| Crystal | System | Theory | Remark | Highest filled level relative to the polar Pca21 phase's (aligned at the anions) [eV] | Lowest empty level relative to the polar Pca21 phase's (aligned at the anions) [eV] |
|---|---|---|---|---|---|
| monoclinic (P21/c) Hf0.25Zr0.75O2 with Sc on 12.5% of the cation sites and compensating vacancies on 3.12% of the O sites | stress-free, one quasi-random Zr21Hf7Sc4O62 cell | HSE06 on r²SCAN+rVV10 geometries | not checked against measurements | 0.01 | -0.19 |
| tetragonal (P42/nmc) ZrO2 with Y on 6.25% of the cation sites and W on 3.12% of the cation sites | stress-free, one quasi-random Zr29Y2WO64 cell | HSE06 on r²SCAN+rVV10 geometries | not checked against measurements | -0.17 | 0.24 |